DFT results

α-Al2O3 (R-3c), Mg_Al–N_O complex, charge +3, spin 1/2, about C1 symmetry, nucleus: N with 2 O at 1.34 to 1.35 Å and 1 Mg at 2.11 Å, part of the defect and with the most spin by r2SCAN on HSE06 geometries (remark: in a test radical the isotropic part was over 25% off the all-electron value) => isotropic part of the nitrogen-14 hyperfine tensor 56.8 MHz, ¹⁴N dipolar HFCC A_dip (A∥ = A_iso + 2A_dip) 40.6 MHz
W(001)/Hf0.5Zr0.5O2/W(001) heterostructure with Hf0.5Zr0.5O2 in the orthorhombic phase, Zr atom (bonded to 4 O at 1.99 to 2.34 Å and 1 N at 2.11 Å; bonded to the added N; 2.3 Å into the orthorhombic Hf0.5Zr0.5O2 from the electrode's outer plane that the polarization points away from) at N on O's site (1.8 Å into the orthorhombic Hf0.5Zr0.5O2 from the electrode's outer plane that the polarization points away from) in a stack by LAK ΔSCF on r2SCAN geometries (remark: atoms' shifts narrowly missed their lab check; one small model of the interface; without the defect, a final state screened by an electron from the metal, up to 1 eV under the poorly screened one; a final state screened by an electron from the metal, up to 1 eV under the poorly screened one) => ΔE_B(Zr 3d) relative to the same atom in the defect-free system 0.53 eV
W adatom on Os(0001) by r2SCAN+rVV10 => shortest distance to an Os atom at the most stable adsorption site 2.39 angstrom, height h at the preferred adsorption site, above the top atom of the clean surface 1.79 angstrom, Bader charge at the lowest-energy site 0.55 e, absolute Hirshfeld spin moment of the adatom at its most stable site 0.00 μB, E_hcp − E_fcc -0.466 eV
zinc-blende-type Al0.75Sc0.25N alloyed with Zn and Ti at cation fractions of 8.33% and 8.33%, respectively, stress-free, one quasi-random Al28Sc12Ti4Zn4N48 cell by DFT-LDA (remark: not checked against measurements) => energy relative to the wurtzite-type (B4) structure 92.0 meV per formula unit
the reaction Ru(CH3C(O)CHC(CH2)O)(acac)* → Ru(acac)* + CH3C(O)CHC(CH2)O* on Al/Ru-terminated RuAl(110), acac: acetylacetonate by rev-vdW-DF2 (remark: DFT didn't follow the whole path) => Ru-O bond length in the transition state (breaking bond) 2.11 angstrom, ν_imag of the transition state (magnitude, slab frozen) 46 cm⁻¹, net Bader charge of the adsorbate at the transition state -2.04 e, ZPVE correction to the forward barrier height -0.09 eV
[Co(C2HO4)(H2O)5]²⁺(aq), octahedral, singlet, ligand bound by 1 carboxyl O, protonated at carboxyl O; ligand, in any protonation state: oxalate by B3LYP-D4/C-PCM with no outer waters => distance from the Co center to the coordinated carboxyl oxygen 1.883 angstrom, shortest Co–OH2 bond length 1.906 angstrom, longest Co–OH2 bond length 1.936 angstrom
uncovered (0001) face of cobalt, C atom (bonded to 3 H and Pt; one of 3 alike) of intact adsorbed Pt(MeCp)Me3, coverage 1.19 per nm² by r2SCAN on r2SCAN+rVV10 geometries (remark: at best metastable, as a reacted form is lower) => Bader atomic charge q(C) in the electronic ground state -0.11 e, full span of initial-state C 1s XPS shifts within the set of like atoms (highest − lowest) 0.22 eV
reaction Co(tmeda)Cl2* → CoCl2* + tmeda* on Si-terminated CoSi2(111) precovered with 5.4 CH3 per nm², 1.49 nm² cell, tmeda: tetramethylethylenediamine by harmonic transition-state theory on RPBE//rev-vdW-DF2 (remark: the surface itself rearranges; any barrier to entering the layer is left out; DFT didn't follow the whole path; may be too fast, as any rise to the separated fragments isn't counted) => decadic logarithm of the reactive sticking coefficient at 300 °C in the absence of blocking by the layer -17.6
GaN, As_N–Mn_Ga complex, in its lowest form at each charge by r2SCAN meta-GGA (remark: not checked against measurements) => relaxation volume at charge +1, Fermi level at the top of the valence band 15.4 Å^3, ΔV_rel (q = +1, E_F = E_C) 21.1 Å^3, rate of change of the formation energy with equibiaxial tensile strain in (001), charge +1, Fermi level at the top of the valence band -385 meV/%, strain derivative of the defect formation energy for uniaxial stress along [100] (tensile strain positive), charge state +1, E_F at the VBM, minimum over defect orientations -175 meV/%, maximum strain derivative of the defect formation energy over orientations, uniaxial tension along [100], charge state +1, Fermi level at the VBM -108 meV/%
wurtzite ZnO with Cd on 8.33% of the cation sites, (0001) film at 0% biaxial strain, one quasi-random Zn44Cd4O48 cell, lowest unconstrained path found for polarization reversal in 48 formula units by DFT (PBEsol) (remark: not checked against measurements) => switching barrier E_b 57.2 meV per formula unit
bare monoclinic HfO2(001), Si atom (bonded to 3 H and N; one of 2 alike) of intact adsorbed trisilylamine, coverage 0.95 per nm² by PBEsol ΔSCF on r2SCAN+rVV10 geometries (remark: its lab check passed, but had no case like this; the surface is metastable, as it has a lower form; at best metastable, as a reacted form is lower; a bond of the surface opens) => binding energy E_b of the silicon 2p3/2 level with respect to the vacuum level of the surface without adsorbates (calibrated to one measured line) 106.54 eV
ZnInGaO4 (R3m), vacancy on O's site, ordered model, (1 Ga + 3 Zn)-coordinated O site, charge +2, no free-carrier scattering, averaged over directions by HSE06 (partly with r2SCAN force constants) + T-matrix and Boltzmann transport (remark: the same calculation in r2SCAN missed its lab check on dopants that give free carriers; the defect's scattering is probably a little low; the real, disordered material conducts heat much less well; a lower structure may have been missed; this charge state may not be the stable one) => defect concentration for a 50% reduction in lattice thermal conductivity at 300 K 5.5e+20 cm^-3
RhSi (Pnma), magnesium hopping between interstitial positions, axes b < a < c by r2SCAN meta-GGA => Q_B(Mg, TS) from Bader charge analysis 1.58 e, local magnetic moment on Mg in the transition state 0 μB, saddle-point relaxation volume 19.4 Å^3, minimum Mg-Rh distance at the transition state 2.36 angstrom, minimum Mg-Si distance at the transition state 2.36 angstrom
reaction AlH(CH3)2* → Al(CH3)2* + H* on Al/Sc-terminated Al3Sc(111) precovered with 2.5 (MeCp) per nm², 2.03 nm² cell by r2SCAN+rVV10//rev-vdW-DF2 (remark: this method puts whole depositions too far uphill; the surface itself rearranges; the layer rearranges into a higher form than its reference, and a lower one may exist; may include a further rebuilding of the surface) => energy of reaction with all species adsorbed separately -0.21 eV
Pt (Fm-3m), close-packed A-step edge (square microfacet) on the (111) face, unreconstructed, one layer high, from the vicinal (112) surface with terraces 6.4 Å wide by r2SCAN+rVV10 on rescaled PBEsol geometries (remark: this method missed its lab check) => formation energy per step-edge period 386 meV, step line energy 138.9 meV/Å
rutile TiO2, point defect Mn_Ti, net spin 4 μB at charge -1 and 5 μB at charge -2 by DD-r2SCAN (remark: depends on the cell's size; the host also self-traps holes; from an extrapolated curve; such barriers missed their lab check, and real ones can be far lower) => ΔE_b for hole capture, q = -2 (classical, from potential energy curves along the configuration coordinate) 0.32 eV, non-radiative hole-capture barrier by Marcus theory, starting from charge state -2 0.32 eV